DFT-r2SCAN run on NpTc2Si2 (I4/mmm) finished: largest atomic moment = 3.64 μB, magnetisation = 0.00 T, size of the spin polarisation at Fermi level = 0.0 %, lead of parallel spins over the best other order = -13 meV per magnetic atom
DFT-r2SCAN run on CaPt6C3 (P-6m2, hexagonal) finished: net moment = 0.00 μB per atom
DFT-r2SCAN run on Ba2SrF6 (P-3m1, trigonal) finished: volume = 18.6 Å³ per atom
DFT-r2SCAN run on Li3Mn2Fe3O8 (Pc) finished: density = 3.88 g/cm³, energy above competing phases = 12 meV/atom, cohesive energy = 4.92 eV/atom
DFT-r2SCAN run on MgCrV2O6 (R3) finished: energy of formation = -2.66 eV per atom
r2SCAN+U run on Mn2VWO6 (P1) finished: net moment = 0.70 μB per atom
r2SCAN+rVV10 run on marcasite LiO2 (Pnnm, orthorhombic) finished: shear modulus = 41 GPa, Young's modulus = 100 GPa
a study of an altermagnet's splitting in HSE06 (with r2SCAN's k-mesh correction) run on CuSO4 (C2/c, monoclinic) (remark: from a coarse k-mesh) finished: mean altermagnetic splitting in HSE06 = 0.033 eV
DFT-PBE run on Mg3UN4 (I4/mmm, tetragonal) finished: density = 6.55 g/cm³, energy above competing phases = -138 meV/atom, cohesive energy = 5.08 eV/atom
DFT-PBEsol run on HfNiBe (Pnma) finished: density = 10.53 g/cm³, states at Fermi level = 0.62 per eV per atom
rev-vdW-DF2 run on ScTeI (Pmmn, orthorhombic) finished: volume = 33.2 Å³ per atom
r2SCAN+D4 run on MoTeS (P21/m, monoclinic) finished: exfoliation energy = 18.2 meV/Å²